DFT results

The Mn$_{\mathrm{i}}$–Au$_{\mathrm{Si}}$ pair in Si (charge +1, spin 3/2, about C3v symmetry, nucleus: Si with 4 Si at 2.33 to 2.36 Å, 6.01 Å from the atom with the most spin, mean of 3 alike) was studied in PBEsol on HSE06 geometries (remark: may be spin-contaminated; sensitive to the k-mesh), where its net unpaired spin inside the atomic Voronoi polyhedron equals -0.011 electrons. The Fe$_{\mathrm{i}}$ defect in GaAs (charge +2, spin 2, about C3v symmetry, nucleus: As with 4 Ga at 2.51 to 2.52 Å and 1 Fe at 2.61 Å, 2.61 Å from the atom with the most spin) was studied in DFT-HSE06, where its net unpaired spin inside the atomic Voronoi polyhedron equals 0.057 electrons, its s-orbital spin population in the atom's PAW sphere equals 0.002 electrons, its atomic p spin population ρ$_{p}$ (PAW sphere) equals 0.034 electrons and its d-orbital spin population in the atom's PAW sphere equals -0.002 electrons. The H$_{\mathrm{i}}$–N$_{\mathrm{P}}$ pair in InP (charge 0, spin 1/2, about C3v symmetry, nucleus: P with 4 In at 2.55 Å, 2.55 Å from the atom with the most spin, mean of 3 alike) was studied in PBEsol on HSE06 geometries, where its net unpaired spin inside the atomic Voronoi polyhedron equals 0.058 electrons. Within PBEsol on HSE06 geometries, the V$_{\mathrm{O}}$–F$_{\mathrm{O}}$ pair in ferroelectric orthorhombic HfO$_{2}$ (charge 0, spin 1/2, on the O site with 3 Hf at a mean 2.10 Å and the O site with 4 Hf at a mean 2.18 Å, about C1 symmetry, nucleus: Hf with 6 O at 2.06 to 2.22 Å, 3.25 Å from the atom with the most spin) (remark: the electron may be partly the host's own) is found to have a net unpaired spin inside the atomic Voronoi polyhedron of 0.128 electrons. Within DFT-HSE06, the H$_{\mathrm{i}}$–Ta$_{\mathrm{Hf}}$ pair in ordered Hf$_{0.5}$Zr$_{0.5}$O$_{2}$ (space group Pc, No. 7) (polar orthorhombic phase, Hf and Zr in alternate (001) planes, charge +1, spin 1/2, about C1 symmetry, nucleus: Ta with 7 O at 2.01 to 2.31 Å, part of the defect and with the most spin) (remark: this charge is never the stable one) is found to have a net unpaired spin inside the atomic Voronoi polyhedron of 0.682 electrons, a s-orbital spin population in the atom's PAW sphere of 0.086 electrons, an atomic p spin population ρ$_{p}$ (PAW sphere) of 0.001 electrons, a d-orbital spin population in the atom's PAW sphere of 0.681 electrons and an atomic f spin population ρ$_{f}$ (PAW sphere) of 0.001 electrons. The F$_{\mathrm{i}}$–B$_{\mathrm{Ge}}$ pair in zinc-blende Si$_{0.5}$Ge$_{0.5}$ (an ordered alloy, charge -1, spin 1/2, about Cs symmetry, nucleus: Si with 4 Ge at 2.38 to 2.40 Å, 5.54 Å from the atom with the most spin, mean of 2 alike) was studied in PBEsol on HSE06 geometries (remark: this charge is never the stable one; probably depends on the cell's size), where its net unpaired spin inside the atomic Voronoi polyhedron equals 0.020 electrons. The Si$_{\mathrm{i}}$ defect in 3C-SiC (3C polytype, charge +2, spin 1, about C3v symmetry, nucleus: Si with 4 C at 1.82 to 2.01 Å and 1 Si at 2.38 Å, 2.38 Å from the atom with the most spin, mean of 3 alike) was studied in PBEsol on HSE06 geometries (remark: the ground state is unsure; the cell is far too small for this state), where its net unpaired spin inside the atomic Voronoi polyhedron equals 0.031 electrons. Within PBEsol on HSE06 geometries, the H$_{\mathrm{i}}$–Si$_{\mathrm{Ge}}$ pair in Ge (at the measured lattice, charge 0, spin 1/2, about C3v symmetry, nucleus: Si with 1 H at 1.59 Å and 3 Ge at 2.37 to 2.38 Å, part of the defect, 3.32 Å from the atom with the most spin) (remark: this charge is never the stable one; probably depends on the cell's size) is found to have a net unpaired spin inside the atomic Voronoi polyhedron of 0.051 electrons. Within r²SCAN on HSE06 geometries, the V$_{\mathrm{P}}$–Mg$_{\mathrm{Ga}}$ pair in GaP (charge -3, spin 1/2, about Cs symmetry, nucleus: Ga with 3 P at 2.42 to 2.51 Å and 1 Mg at 2.95 Å, with the most spin, mean of 2 alike) is found to have a net unpaired spin inside the atomic Voronoi polyhedron of 0.202 electrons. The Si$_{\mathrm{Ga}}$–Mn$_{\mathrm{Ga}}$ pair in GaN (charge +1, spin 2, about Cs symmetry, nucleus: Si with 4 N at 1.75 to 1.79 Å, part of the defect, 3.2 Å from the atom with the most spin) was studied in PBEsol on HSE06 geometries, where its net unpaired spin inside the atomic Voronoi polyhedron equals 0.012 electrons. Within PBEsol on HSE06 geometries, the Ti$_{\mathrm{Zr}}$–La$_{\mathrm{Zr}}$ pair in monoclinic ZrO$_{2}$ (space group P2$_{1}$/c, No. 14) (charge 0, spin 1/2, about C1 symmetry, nucleus: La with 7 O at 2.24 to 2.50 Å, part of the defect, 4.49 Å from the atom with the most spin) (remark: a lower, rearranged state exists) is found to have a net unpaired spin inside the atomic Voronoi polyhedron of 0.012 electrons. The Co$_{\mathrm{Al}}$ defect in AlN (charge +1, spin 5/2, about C3v symmetry, nucleus: Co with 4 N at 1.90 Å, part of the defect and with the most spin) was studied in DFT-HSE06, where its net unpaired spin inside the atomic Voronoi polyhedron equals 3.170 electrons, its s-orbital spin population in the atom's PAW sphere equals -0.008 electrons, its atomic p spin population ρ$_{p}$ (PAW sphere) equals 0.139 electrons and its d-orbital spin population in the atom's PAW sphere equals 3.017 electrons. Within r²SCAN on HSE06 geometries, C on Si's site next to Hf on Si's site in beta-Si3N4 (space group P63/m) (charge +1, spin 1/2, about C1 symmetry, nucleus: Si with 4 N at 1.70 to 1.77 Å, 3.28 Å from the atom with the most spin) is found to have a net unpaired spin inside the atomic Voronoi polyhedron of 0.001 electrons. Within DFT-HSE06, Ni on Y's site in cubic Y2O3 (space group Ia-3) (charge 0, spin 1/2, on the Y site with 6 O at a mean 2.28 Å, about Ci symmetry, nucleus: Y with 6 O at 2.20 to 2.35 Å, 4.0 Å from the atom with the most spin, mean of 2 alike) is found to have a net unpaired spin inside the atomic Voronoi polyhedron of 0.002 electrons, an atomic p spin population ρ$_{p}$ (PAW sphere) of 0.001 electrons and a d-orbital spin population in the atom's PAW sphere of 0.001 electrons. S on O's site next to a vacancy of Si in α-quartz SiO2 (space group P3221) (charge +1, spin 1/2, about C1 symmetry, nucleus: O with 1 Si at 1.59 Å, 2.07 Å from the atom with the most spin) was studied in r²SCAN on HSE06 geometries (remark: this charge is never the stable one), where its net unpaired spin inside the atomic Voronoi polyhedron equals 0.279 electrons. Within PBEsol on HSE06 geometries, the Zr$_{\mathrm{La}}$–F$_{\mathrm{O}}$ pair in hexagonal La$_{2}$O$_{3}$ (space group P$\bar{3}$m1, No. 164) (charge -1, spin 1/2, on the O site with 6 La at a mean 2.73 Å, about C1 symmetry, nucleus: La with 7 O at 2.30 to 2.92 Å, 3.68 Å from the atom with the most spin) (remark: the cell is far too small for this state) is found to have a net unpaired spin inside the atomic Voronoi polyhedron of 0.084 electrons.